{"formula": "MoSc2N3", "sg": "P63/mmc", "xc": "DFT (r2SCAN)", "magnetic moment per atom [μ_B/atom]": 0.00}
{"formula": "Au5NiCaAs3", "sg": "Pm", "xc": "DFT (r2SCAN)", "magnetic moment per atom [μ_B/atom]": 0.00}
{"formula": "TaMn2Ba4SbO11F", "sg": "I41md", "xc": "DFT (r2SCAN)", "magnetic moment per atom [μ_B/atom]": 0.00}
{"formula": "ScKTe2", "sg": "R-3m", "xc": "r2SCAN+rVV10", "magnetic moment per atom [μ_B/atom]": 0.00}
{"formula": "V2MnF6", "sg": "P42/mnm", "xc": "r2SCAN+U", "magnetic moment per atom [μ_B/atom]": 0.11}
{"formula": "Sn3MoAs6", "sg": "P21", "xc": "r2SCAN+rVV10", "magnetic moment per atom [μ_B/atom]": 0.00}
{"formula": "Pb2FeSb", "sg": "I4/mmm", "xc": "r2SCAN+rVV10", "remark": "the magnetic order is undecided", "magnetic moment per atom [μ_B/atom]": 0.00}
{"formula": "GeTeSe", "sg": "P21/c", "xc": "r2SCAN+rVV10", "magnetic moment per atom [μ_B/atom]": 0.00}
{"formula": "Al2Te2S", "sg": "P61", "xc": "r2SCAN+rVV10", "magnetic moment per atom [μ_B/atom]": 0.00}
{"formula": "BiInNb6", "sg": "Pm-3", "xc": "r2SCAN+rVV10", "magnetic moment per atom [μ_B/atom]": 0.09}
{"formula": "NbGe5", "sg": "P4/mmm", "xc": "DFT (r2SCAN)", "magnetic moment per atom [μ_B/atom]": 0.00}
{"formula": "Ti3N", "sg": "P42/mnm", "xc": "DFT (r2SCAN)", "magnetic moment per atom [μ_B/atom]": 0.00}
{"formula": "YBiCo2Se5", "sg": "P21/m", "xc": "r2SCAN+rVV10", "magnetic moment per atom [μ_B/atom]": 0.00}
{"formula": "Bi3Mg5Ca", "sg": "P2/m", "xc": "DFT (r2SCAN)", "magnetic moment per atom [μ_B/atom]": 0.00}
{"formula": "Sc2Zr4O8Se2S", "sg": "P3m1", "xc": "r2SCAN+rVV10", "magnetic moment per atom [μ_B/atom]": 0.00}
{"formula": "PdMn", "sg": "P4/mmm", "xc": "DFT (r2SCAN)", "remark": "the magnetic order is undecided", "magnetic moment per atom [μ_B/atom]": 0.06}